bare (101̄0)-oriented β-Si₃N₄ surface, N atom (bonded to 2 C and Si, and to Si of the surface) of intact adsorbed SiMe3(NMe2), adsorbed at an areal density of 0.76/nm² / r²SCAN+rVV10 (remark: a bond of the surface opens) / bond length N-C 1.50 Å / bond length N-Si 1.90 Å / bond length N-Si (to the surface) 1.87 Å / height above the adsorbate-free surface's top heavy atom 2.2 Å
hydroxylated hexagonal La2O3(0001), with 10.0 OH per nm², N atom (in C6H19N3OTa; bonded to 2 C and Ta; accepting an H bond from O; one of 2 alike) of the adsorbed product of the step O-Ta(NMe2)4* + H2O → O-Ta(NMe2)3(OH)* + HNMe2 (earlier: Ta(NMe2)5 binds at O-H and loses NMe2 as HNMe2), coverage 0.83 per nm² / r²SCAN+rVV10 (remark: one of several forms of this termination; the surface is metastable, as it has a lower form; the product may have lower forms) / bond length N-C 1.45 Å / bond length N-Ta 2.06 Å / hydrogen-bond length from H to its acceptor (accepted from O) 1.93 Å / height above the adsorbate-free surface's top heavy atom 2.3 Å
hydroxylated m-HfO₂(1̄11) surface with terminal OH, bridging OH and H₂O coverages of 2.3, 2.3 and 2.3 nm⁻², N atom (bonded to 2 C and Hf, and to Hf of the surface) of intact adsorbed Hf(NMe2)4, adsorbed at an areal density of 0.76/nm² / r²SCAN+rVV10 (remark: at best metastable, as a reacted form is lower; a bond of the surface opens) / bond length N-C 1.48 Å / bond length N-Hf 2.23 Å / bond length N-Hf (to the surface) 2.40 Å / height above the adsorbate-free surface's top heavy atom 0.5 Å
hydroxyl-covered (0001) face of alpha-Al₂O₃ bearing 15.3 bridged OH groups per square nanometre, N atom (bonded to C and Ta; accepting an H bond from O) of intact adsorbed Ta(NtBu)(NMe2)3, adsorbed at an areal density of 0.73/nm² / r²SCAN+rVV10 / bond length N-C 1.45 Å / bond length N-Ta 1.80 Å / hydrogen-bond length from H to its acceptor (accepted from O) 2.22 Å / height above the adsorbate-free surface's top heavy atom 2.8 Å
hydroxylated (1̄11) face of monoclinic-phase ZrO₂ bearing 4.5 bridging OH groups per square nanometer, N atom (in C6H17HfN2O; bonded to 2 C and Hf, and to Zr of the surface) of the adsorbed product of the step O-Hf(NEtMe)3* + H2O → O-Hf(NEtMe)2(OH)* + HNEtMe (earlier: Hf(NEtMe)4 binds at O-H and loses NEtMe as HNEtMe), adsorbed at an areal density of 0.75/nm² / r²SCAN+rVV10 (remark: the product may have lower forms) / bond length N-C 1.47 Å / bond length N-Hf 2.16 Å / bond length N-Zr (to the surface) 2.52 Å / height above the adsorbate-free surface's top heavy atom 1.0 Å
(101) surface of α-cristobalite SiO₂ with a single-silanol density of 4.9 nm⁻², N atom (in C6H18N3V; bonded to 2 C and V; one of 3 alike) of the adsorbed product of the step O-H* + V(NMe2)4 → O-V(NMe2)3* + HNMe2, adsorbed at an areal density of 0.61/nm² / r²SCAN+rVV10 (remark: the product may have lower forms) / bond length N-C 1.45 Å / bond length N-V 1.84 Å / height above the adsorbate-free surface's top heavy atom 2.4 Å
adsorbate-free Cu(111), N atom (in C2H6N; bonded to 2 C, and to 2 Cu of the surface) of reacted Sn(NMe2)4 (split into C6H18N3Sn (on Cu) and C2H6N (on Cu)), adsorbed at an areal density of 0.67/nm² / r²SCAN+rVV10 (remark: other products may be lower) / bond length N-C 1.46 Å / shortest bond length N-Cu (to the surface) 2.00 Å / longest bond length N-Cu (to the surface) 2.02 Å / height above the adsorbate-free surface's top heavy atom 1.7 Å
pristine AlN(101̄0), N atom (bonded to 2 C and Si, and to Al of the surface) of intact adsorbed SiH3(NiPr2), adsorbed at an areal density of 1.08/nm² / r²SCAN+rVV10 (remark: at best metastable, as a reacted form is lower) / bond length N-C 1.53 Å / bond length N-Si 1.79 Å / bond length N-Al (to the surface) 2.21 Å / height above the adsorbate-free surface's top heavy atom 2.2 Å
bare Si(100) in the p(2×2) buckled-dimer reconstruction, N atom (bonded to C and Ta) of intact adsorbed Ta(NtBu)(NEt2)3, adsorbed at an areal density of 0.42/nm² / r²SCAN+rVV10 (remark: at best metastable, as a reacted form is lower) / bond length N-C 1.45 Å / bond length N-Ta 1.76 Å / height above the adsorbate-free surface's top heavy atom 3.0 Å